DFT results

DFT-PBEsol run on aluminium (#225), random distribution of Sn on the Al sublattice, N_defects/N_sites = 25.0/100 (remark: the lattice partly rebuilt itself on relaxing; a cell changed shape, which a film might not allow) finished: crystallographic density Dx = 4.24 g/cc, relative volume difference from the pristine crystal with the same number of sites (uncertain by 0.5 percentage points or more) = 20.6 %
DFT-PBEsol run on elemental rhodium (#225), random distribution of Sn on the Rh sublattice, N_defects/N_sites = 2.9/100 finished: crystallographic density Dx = 12.6 g/cc, relative volume difference from the pristine crystal with the same number of sites (uncertain by 0.5 percentage points or more) = 1.2 %
r2SCAN+rVV10 run on wurtzite-structure GaN containing 25 at.% strontium and 25 at.% titanium relative to total cations, fully relaxed Ga24Sr12Ti12N48 supercell, one special quasi-random structure finished: volumetric mass density = 5.098 g/cc, effective polar phonon wavenumber perpendicular to c = 465 cm^-1, effective frequency of polar phonons polarized along c = 403 cm^-1
r2SCAN+rVV10 run on wurtzite-structure AlN containing 25 at.% calcium and 25 at.% tin relative to total cations, fully relaxed Al24Ca12Sn12N48 supercell, one special quasi-random structure finished: volumetric mass density = 4.268 g/cc, effective polar phonon wavenumber perpendicular to c = 508 cm^-1, effective frequency of polar phonons polarized along c = 460 cm^-1
DFT-PBEsol run on iridium (#225), random distribution of Zn on the Ir sublattice, N_defects/N_sites = 2.9/100 finished: crystallographic density Dx = 22.2 g/cc, relative volume difference from the pristine crystal with the same number of sites (uncertain by 0.5 percentage points or more) = -0.1 %
DFT-PBEsol run on ZrN (Fm-3m), randomly placed Ti atoms on Zr sites, 2.9 per 100 lattice sites, or 6% of the Zr sites finished: crystallographic density Dx = 7.30 g/cc, relative volume difference from the pristine crystal with the same number of sites (uncertain by 0.5 percentage points or more) = -1.1 %
r2SCAN+rVV10 run on (Ca, Ta)-codoped t-Hf0.5Zr0.5O2 (P42/nmc) with dopants on 3.12% and 6.25% of cation sites, respectively, fully relaxed Zr15Hf14Ta2CaO64 supercell, one special quasi-random structure (remark: the tetragonal cell is distorted, and is tetragonal only on average) finished: volumetric mass density = 8.215 g/cc, effective frequency of the polar phonons = 260 cm^-1
DFT-PBEsol run on Ni3Si (Pm-3m), randomly placed Ni atoms on Si sites, 5.8 per 100 lattice sites, or 23% of the Si sites, begun with parallel moments finished: crystallographic density Dx = 8.47 g/cc, relative volume difference from the pristine crystal with the same number of sites (uncertain by 0.5 percentage points or more) = 0.0 %
r2SCAN+rVV10 run on Y/H co-substituted polar orthorhombic ZrO2, Y at 3.12% of the cation sublattice and H at 1.56% of the anion sublattice, fully relaxed Zr31YO63H supercell, one special quasi-random structure finished: volumetric mass density = 5.987 g/cc, effective frequency of the polar phonons = 308 cm^-1
r2SCAN+rVV10 run on monoclinic HfO2, space group P21/c, with Al on 12.5% and W on 6.25% of cation sites, fully relaxed Hf26Al4W2O64 supercell, one special quasi-random structure finished: volumetric mass density = 9.495 g/cc, effective frequency of the polar phonons = 328 cm^-1
r2SCAN+rVV10 run on ZrO2:Ca (6.25 cat%) in the monoclinic P21/c phase with compensating V_O on 3.12% of sites, epitaxially strained to the (001) plane of the polar phase at +2% biaxial strain, in its own lowest-energy orientation, single Zr30Ca2O62 SQS finished: volumetric mass density = 5.591 g/cc, effective frequency of the polar phonons = 344 cm^-1
r2SCAN+rVV10 run on tetragonal (P42/nmc) HfO2 with Al on 6.25% of the cation sites and Mo on 3.12% of the cation sites, stress-free, one quasi-random Hf29Al2MoO64 cell (remark: the tetragonal cell is distorted, and is tetragonal only on average) finished: volumetric mass density = 9.922 g/cc, effective frequency of the polar phonons = 241 cm^-1